According to transition-state theory on optB88-vdW//r²SCAN+rVV10, tricarbonyl(trimethylenemethane)ruthenium adsorbed on a full inhibitor layer of tris(dimethylamino)(methyl)silane (bound by SiMe(NMe2)3 + H* → SiC5H15N2* + C2H7N; 1.4 per nm²), less one molecule per cell, on amorphous SiO2 with 4.1 OH/nm² (cell footprint 1.45 nm²) (remark: not checked against measurements; one patch of a glass that a learned potential made; the slab has a lower form; with estimated vibrations) has an Arrhenius parameter E_a of molecular desorption at 250 °C of 0.87 eV, a log10 of the first-order rate constant for molecular desorption in s⁻¹ at 150 °C of 7.1, a log10 of the first-order rate constant for molecular desorption in s⁻¹ at 250 °C of 9.1 and a log10 of the first-order rate constant for molecular desorption in s⁻¹ at 350 °C of 10.5.

According to transition-state theory on r²SCAN+rVV10, Mo(CO)6 adsorbed on a full inhibitor layer of benzenethiol (bound by PhSH + NH2* → C6H5S* + NH3; 3.4 per nm²), less one molecule per cell, on amorphous Si3N4 surface with 4.3 NH2 nm⁻² and 4.3 NH nm⁻² (cell footprint 1.16 nm²) (remark: not checked against measurements; one patch of a glass that a learned potential made; the slab has a lower form; with estimated vibrations) has an Arrhenius parameter E_a of molecular desorption at 250 °C of 0.38 eV, a log10(ν_des / s⁻¹) for desorption of the intact molecule at 250 °C of 16.4, a log10 of the first-order rate constant for molecular desorption in s⁻¹ at 150 °C of 11.9 and a log10 of the first-order rate constant for molecular desorption in s⁻¹ at 250 °C of 12.8.

At the transition-state theory on ωB97M-V//r²SCAN+rVV10 level, hexamethyldisilazane adsorbed on amorphous HfO2 with 6.7 OH/nm² (cell footprint 1.19 nm²) (remark: not checked against measurements; one patch of a glass that a learned potential made) shows an Arrhenius parameter E_a of molecular desorption at 250 °C of 1.04 eV, a log10 of the first-order rate constant for molecular desorption in s⁻¹ at 150 °C of 6.6, a log10 of the first-order rate constant for molecular desorption in s⁻¹ at 250 °C of 9.0, a log10 of the first-order rate constant for molecular desorption in s⁻¹ at 350 °C of 10.6 and a log10 of the first-order rate constant for molecular desorption in s⁻¹ at 450 °C of 11.7.

According to transition-state theory on r²SCAN+rVV10, dicarbonyl(cyclopentadienyl)(ethyl)ruthenium adsorbed on AlN(0001), with NH2 on three in four of the top Al atoms and NH3 on the rest (1.00 nm² cell) (remark: not checked against measurements; the polar slab has an unscreened field) has an Arrhenius parameter E_a of molecular desorption at 250 °C of 0.54 eV, a log10(ν_des / s⁻¹) for desorption of the intact molecule at 250 °C of 17.7, a log10 of the first-order rate constant for molecular desorption in s⁻¹ at 150 °C of 11.2 and a log10 of the first-order rate constant for molecular desorption in s⁻¹ at 250 °C of 12.5.

At the transition-state theory on optB88-vdW//r²SCAN+rVV10 level, HfCl4 adsorbed on a full inhibitor layer of trichloro(propyl)silane (bound by Si(nPr)Cl3 → SiC3H7* + 3 Cl*; 1.3 per nm²) on clean W(110) surface (cell footprint 1.48 nm²) (remark: not checked against measurements; with estimated vibrations) shows an Arrhenius parameter E_a of molecular desorption at 250 °C of 0.92 eV, a log10 of the first-order rate constant for molecular desorption in s⁻¹ at 150 °C of 7.3, a log10 of the first-order rate constant for molecular desorption in s⁻¹ at 250 °C of 9.4 and a log10 of the first-order rate constant for molecular desorption in s⁻¹ at 350 °C of 10.9.

According to transition-state theory on optB88-vdW//r²SCAN+rVV10, MoCl5 adsorbed on a full inhibitor layer of butanethiol (bound by BuSH → C4H9S* + ½ H2; 5.7 per nm²), less one molecule per cell, on clean Ru(0001) surface (cell footprint 1.57 nm²) (remark: not checked against measurements; it binds more strongly between the inhibitors; the adsorbed precursor is ionized, so this holds only at about one per cell; with estimated vibrations) has an Arrhenius parameter E_a of molecular desorption at 400 °C of 1.80 eV, a log10 of the first-order rate constant for molecular desorption in s⁻¹ at 250 °C of -0.5, a log10 of the first-order rate constant for molecular desorption in s⁻¹ at 400 °C of 3.4 and a log10 of the first-order rate constant for molecular desorption in s⁻¹ at 550 °C of 5.8.

According to transition-state theory on r²SCAN+rVV10, TiCl4 adsorbed on a full inhibitor layer of bis(dimethylamino)dimethylsilane (bound by SiMe2(NMe2)2 + H* → SiC4H12N* + C2H7N; 2.0 per nm²) on amorphous TiO2 with 4.1 OH/nm² (cell footprint 1.46 nm²) (remark: not checked against measurements; one patch of a glass that a learned potential made; with estimated vibrations) has an Arrhenius parameter E_a of molecular desorption at 250 °C of 0.47 eV, a log10(ν_des / s⁻¹) for desorption of the intact molecule at 250 °C of 16.2, a log10 of the first-order rate constant for molecular desorption in s⁻¹ at 150 °C of 10.6, a log10 of the first-order rate constant for molecular desorption in s⁻¹ at 250 °C of 11.7 and a log10 of the first-order rate constant for molecular desorption in s⁻¹ at 350 °C of 12.4.

According to transition-state theory on HSE06-D3(BJ)//r²SCAN+rVV10, tetrakis(dimethylamido)titanium adsorbed on OH-covered Cu2O(100) (5.6 bridging OH per nm²), a model for native Cu oxide (cell footprint 1.43 nm²) (remark: not checked against measurements) has an Arrhenius parameter E_a of molecular desorption at 250 °C of 1.16 eV, a log10 of the first-order rate constant for molecular desorption in s⁻¹ at 150 °C of 5.0, a log10 of the first-order rate constant for molecular desorption in s⁻¹ at 250 °C of 7.7, a log10 of the first-order rate constant for molecular desorption in s⁻¹ at 350 °C of 9.5 and a log10 of the first-order rate constant for molecular desorption in s⁻¹ at 450 °C of 10.8.

At the transition-state theory on r²SCAN+rVV10 level, HfCl4 adsorbed on a full inhibitor layer of butanal (bound by butanal + H* → C4H9O*; 3.0 per nm²), less one molecule per cell, on m-ZrO2(-111) hydroxylated with 4.5 bridging OH nm⁻² (cell footprint 1.33 nm²) (remark: not checked against measurements; with estimated vibrations) shows an Arrhenius parameter E_a of molecular desorption at 250 °C of 2.83 eV, a log10(ν_des / s⁻¹) for desorption of the intact molecule at 250 °C of 17.3, a log10 of the first-order rate constant for molecular desorption in s⁻¹ at 150 °C of -16.4, a log10 of the first-order rate constant for molecular desorption in s⁻¹ at 250 °C of -10.0 and a log10 of the first-order rate constant for molecular desorption in s⁻¹ at 350 °C of -5.6.

At the transition-state theory on rev-vdW-DF2//r²SCAN+rVV10 level, aniline adsorbed on clean Cu(100) surface (cell footprint 1.01 nm²) (remark: this method missed its lab check on desorption) shows an Arrhenius parameter E_a of molecular desorption at 250 °C of 0.88 eV, a log10 of the first-order rate constant for molecular desorption in s⁻¹ at 150 °C of 7.2, a log10 of the first-order rate constant for molecular desorption in s⁻¹ at 250 °C of 9.2, a log10 of the first-order rate constant for molecular desorption in s⁻¹ at 350 °C of 10.6 and a log10 of the first-order rate constant for molecular desorption in s⁻¹ at 450 °C of 11.5.

According to transition-state theory on rev-vdW-DF2//r²SCAN+rVV10, methylsilane adsorbed on clean Ge(100)-p(2×2) with buckled dimers (cell footprint 1.28 nm²) (remark: this method missed its lab check on desorption) has an Arrhenius parameter E_a of molecular desorption at 250 °C of 0.32 eV, a log10 of the first-order rate constant for molecular desorption in s⁻¹ at 150 °C of 11.6, a log10 of the first-order rate constant for molecular desorption in s⁻¹ at 250 °C of 12.4, a log10 of the first-order rate constant for molecular desorption in s⁻¹ at 350 °C of 12.9 and a log10 of the first-order rate constant for molecular desorption in s⁻¹ at 450 °C of 13.2.

At the transition-state theory on optB88-vdW//r²SCAN+rVV10 level, Si(NCO)4 adsorbed on clean Mo(110) surface (cell footprint 1.12 nm²) (remark: not checked against measurements) shows an Arrhenius parameter E_a of molecular desorption at 250 °C of 4.54 eV, a log10 of the first-order rate constant for molecular desorption in s⁻¹ at 150 °C of -29.8, a log10 of the first-order rate constant for molecular desorption in s⁻¹ at 250 °C of -19.4, a log10 of the first-order rate constant for molecular desorption in s⁻¹ at 350 °C of -12.4 and a log10 of the first-order rate constant for molecular desorption in s⁻¹ at 450 °C of -7.4.

At the transition-state theory on optB88-vdW//r²SCAN+rVV10 level, aniline adsorbed on bare Co(0001) (0.84 nm² cell) (remark: not checked against measurements) shows an Arrhenius parameter E_a of molecular desorption at 250 °C of 1.60 eV, a log10 of the first-order rate constant for molecular desorption in s⁻¹ at 150 °C of -0.4, a log10 of the first-order rate constant for molecular desorption in s⁻¹ at 250 °C of 3.3, a log10 of the first-order rate constant for molecular desorption in s⁻¹ at 350 °C of 5.8 and a log10 of the first-order rate constant for molecular desorption in s⁻¹ at 450 °C of 7.5.

At the transition-state theory on rev-vdW-DF2//r²SCAN+rVV10 level, Mo(CO)6 adsorbed on a full inhibitor layer of bis(dimethylamino)dimethylsilane (bound by SiMe2(NMe2)2 + H* → SiC4H12N* + C2H7N; 1.8 per nm²), less one molecule per cell, on amorphous Al2O3 with 7.2 OH/nm² (cell footprint 1.11 nm²) (remark: not checked against measurements; one patch of a glass that a learned potential made; the slab has a lower form; with estimated vibrations) shows an Arrhenius parameter E_a of molecular desorption at 250 °C of 0.52 eV, a log10 of the first-order rate constant for molecular desorption in s⁻¹ at 150 °C of 10.2, a log10 of the first-order rate constant for molecular desorption in s⁻¹ at 250 °C of 11.4 and a log10 of the first-order rate constant for molecular desorption in s⁻¹ at 350 °C of 12.2.

At the transition-state theory on r²SCAN+rVV10 level, tricarbonyl(trimethylenemethane)ruthenium adsorbed on a full inhibitor layer of acetylacetone (enol) (bound by Hacac → C5H7O2* + ½ H2; 2.4 per nm²), less one molecule per cell, on clean Pt(111) surface (cell footprint 1.67 nm²) (remark: not checked against measurements; with estimated vibrations) shows an Arrhenius parameter E_a of molecular desorption at 250 °C of 2.78 eV, a log10(ν_des / s⁻¹) for desorption of the intact molecule at 250 °C of 18.9, a log10 of the first-order rate constant for molecular desorption in s⁻¹ at 150 °C of -14.2, a log10 of the first-order rate constant for molecular desorption in s⁻¹ at 250 °C of -7.9 and a log10 of the first-order rate constant for molecular desorption in s⁻¹ at 350 °C of -3.6.

At the transition-state theory on optB88-vdW//r²SCAN+rVV10 level, acetylacetone (enol) adsorbed on amorphous Ta2O5 with 4.7 OH/nm² (cell footprint 1.27 nm²) (remark: not checked against measurements; one patch of a glass that a learned potential made; the slab has a lower form) shows an Arrhenius parameter E_a of molecular desorption at 250 °C of 1.36 eV, a log10 of the first-order rate constant for molecular desorption in s⁻¹ at 150 °C of 2.8, a log10 of the first-order rate constant for molecular desorption in s⁻¹ at 250 °C of 6.0, a log10 of the first-order rate constant for molecular desorption in s⁻¹ at 350 °C of 8.0 and a log10 of the first-order rate constant for molecular desorption in s⁻¹ at 450 °C of 9.5.

According to transition-state theory on r²SCAN+rVV10, SnCl4 adsorbed on a-Si2N2O with NH2, OH and NH surface densities of 1.7, 3.4 and 3.4 nm⁻² (cell footprint 1.18 nm²) (remark: not checked against measurements; one patch of a glass that a learned potential made; the slab has a lower form) has an Arrhenius parameter E_a of molecular desorption at 250 °C of 1.26 eV, a log10(ν_des / s⁻¹) for desorption of the intact molecule at 250 °C of 18.4, a log10 of the first-order rate constant for molecular desorption in s⁻¹ at 150 °C of 3.3, a log10 of the first-order rate constant for molecular desorption in s⁻¹ at 250 °C of 6.2, a log10 of the first-order rate constant for molecular desorption in s⁻¹ at 350 °C of 8.2 and a log10 of the first-order rate constant for molecular desorption in s⁻¹ at 450 °C of 9.5.

According to transition-state theory on optB88-vdW//r²SCAN+rVV10, MoO2Cl2 adsorbed on a full inhibitor layer of butylphosphonic acid (bound by BuPO3H2 → PC4H10O3* + ½ H2; 5.6 per nm²), less one molecule per cell, on bare (100) face of TiN (cell footprint 1.78 nm²) (remark: not checked against measurements; the adsorbed precursor is ionized, so this holds only at about one per cell; with estimated vibrations) has an Arrhenius parameter E_a of molecular desorption at 400 °C of 0.72 eV, a log10 of the first-order rate constant for molecular desorption in s⁻¹ at 250 °C of 9.4, a log10 of the first-order rate constant for molecular desorption in s⁻¹ at 400 °C of 11.0 and a log10 of the first-order rate constant for molecular desorption in s⁻¹ at 550 °C of 12.0.

At the transition-state theory on r²SCAN+rVV10 level, trimethoxy(propyl)silane adsorbed on clean (001) surface of C54-TiSi2 (cell footprint 1.57 nm²) (remark: not checked against measurements; a lower, reacted state exists; includes a rearrangement of the surface; the slab has a lower form) shows an Arrhenius parameter E_a of molecular desorption at 250 °C of 2.17 eV, a log10(ν_des / s⁻¹) for desorption of the intact molecule at 250 °C of 21.1, a log10 of the first-order rate constant for molecular desorption in s⁻¹ at 150 °C of -4.7, a log10 of the first-order rate constant for molecular desorption in s⁻¹ at 250 °C of 0.2, a log10 of the first-order rate constant for molecular desorption in s⁻¹ at 350 °C of 3.6 and a log10 of the first-order rate constant for molecular desorption in s⁻¹ at 450 °C of 6.0.